Simulation summary

With GGA-PBEsol, we obtain for a neutral interstitial hydrogen atom in rhombohedral Ca₄HfN₈Nb₃ (R-3m) (32-atom cell, from the pure elements) a defect formation enthalpy ΔHf of 1.07 eV. With HSE, we obtain for triclinic Al₂Ba₆Cu₃Ga₁₉ (P1) (close pair) (remark: doubtful) an average DOS within approximately ±0.4 eV of the Fermi level of 0.287 states/eV per atom. With vdW-DF, we obtain for orthorhombic Ba₆InMg₂(100) surface (Fmmm) (12.1 Å film) (remark: doubtful: it includes the strain energy of another functional's geometry) a surface energy per unit area of 0.52 J/m^2. With r²SCAN, we obtain for a neutral Zn vacancy (site 3 of 4) in Mg4Zn4S7Se (Pm) (32-atom cell, from the pure elements) a defect formation enthalpy ΔHf of 4.59 eV. Calculations on a substitutional tungsten dopant in palladium (1 in 27) with r²SCAN+SOC yield an energy of substitution of -1.28 eV. Calculations on a titanium dopant on a scandium site in orthorhombic CuScSe₄Zr (Imma) (1 in 4) with r²SCAN+D3(BJ)-ATM yield an energy of substitution of 1.61 eV. With HSE, we obtain for tetragonal HgNa₂Se₄Sn (I-42m) a mean atomic volume of 25.9 Å³/atom. With vdW-DF-cx, we obtain for the (10-10) surface of BaIrGa2 (P63/mmc) (11.1 Å film) a workfunction of 2.75 eV.